Task: estimate the r²SCAN+U result for MnNbF6 (space group P-1, #2).
Answer: phonon cut-off frequency ν_max 663 cm^-1, highest longitudinal-optic mode frequency at the Brillouin zone centre 663 cm^-1, mean phonon frequency 253 cm^-1, Debye temperature from the mean lattice vibrational frequency 485 K, maximum phonon gap width Δω_max 0 cm^-1 and ZPE 47.0 meV atom⁻¹

Task: estimate the r²SCAN result for LiBC (space group P6_3/mmc, #194) (at 300 K).
Answer: κ-weighted median phonon group velocity for transport along the least conductive direction 5.1 km/s and median relaxation time of heat-carrying phonons along the lowest-κ direction 9.0 ps

Task: estimate the r²SCAN + SOC result for ThGa2 (space group P6/mmm, #191) (remark: The undoped crystal's own electrons and holes change the coefficient by 10 μV/K or more up to 10²¹ per cm³ at 300 K, up to 10²¹ at 600 K and up to 10²¹ at 900 K, and the second set's often at heavier doping and lower temperature too. Those values, of which some even have their sign reversed, hang on the overlap, and on giving electrons and holes the same relaxation time. r2SCAN can close a real gap).
Answer: thermopower of the undoped material at 300 K assuming DOS-proportional scattering -7 μV/K, thermopower of the undoped material at 600 K assuming DOS-proportional scattering -6 μV/K and thermopower of the undoped material at 900 K assuming DOS-proportional scattering -1 μV/K

Task: estimate the r²SCAN + SOC result for holes in YbZn2As2 (space group P-3m1, #164) (remark: The undoped crystal's own electrons and holes change the coefficient by 10 μV/K or more up to 10²¹ per cm³ at 300 K, up to 10²¹ at 600 K and up to 10²¹ at 900 K, and the second set's often at heavier doping and lower temperature too. Those values, of which some even have their sign reversed, hang on the overlap, and on giving electrons and holes the same relaxation time. r2SCAN can close a real gap. HSE06 gives these bands a gap of 0.55 eV; The holes are so heavy that they may hop rather than move in bands, which the calculation assumes).
Answer: Seebeck coefficient α for a doping density of 1e+18/cm³ at 600 K -73 μV/K, Seebeck coefficient α for a doping density of 1e+19/cm³ at 600 K -73 μV/K, Seebeck coefficient α for a doping density of 1e+20/cm³ at 600 K -74 μV/K and Seebeck coefficient α for a doping density of 1e+21/cm³ at 600 K -81 μV/K